| compound | symmetry | case | functional | remark | result |
|---|---|---|---|---|---|
| HgSe(100) slab | Pmn21, no. 31 | 7.9 Å slab | DFT (LDA) | doubtful: a label or description may not fit the structure that was computed | electron affinity 4.89 eV |
| BaPdIn(001) slab | C2/m, no. 12 | 11.4 Å slab | DFT-r2SCAN | - | mean distance to the nearest neighbour 2.800 Å; distance between the film's outermost nuclei 9.556 Å; shortest distance between two atoms 2.702 Å |
| SrN | C2/m, no. 12 | - | DFT-HSE06 | - | density of states within about 0.2 eV of the Fermi level 0.373 states/eV per atom |
| Fe3PtNi4 | Cmmm | - | DFT-r2SCAN | - | density of states within about 0.4 eV of the Fermi level 0.552 states/eV per atom; spin polarisation near the Fermi level -49.64 %; shear modulus (Hill average) 95.10 GPa; Young's modulus (Hill average) 248.0 GPa; largest spin moment on one atom 3.150 μB; Poisson's ratio (Hill average) 0.304 |